Computed values

When Sn$_{2}$CdS$_{2}$Se (space group P3m1) is calculated with PET-MAD-S 1.6 (machine-learned potential), the formation energy is -0.5 eV/atom.